First-principles data

Calculations on B3 (zinc blende) Al0.75Sc0.25N containing 12.5 at.% substitutional Ca (cation-site basis) and 4.17% compensating V_N (N-site basis) (stress-free, one quasi-random Al30Sc12Ca6N46 cell) with r²SCAN+rVV10 yield a mean Bader charge of Al of 2.46 e, a mean Bader charge of Sc of 1.86 e, a mean Bader charge of Ca of 1.42 e and a mean Bader charge of N of -2.28 e.
With r²SCAN+rVV10, we obtain for B1-phase AlN with Zn occupying 25% and Ti occupying 25% of cation sites (stress-free, one quasi-random Al24Zn12Ti12N48 cell) a mean Bader charge of Al of 2.53 e, a mean Bader charge of Ti of 2.09 e, a mean Bader charge of Zn of 1.20 e and a mean Bader charge of N of -2.09 e.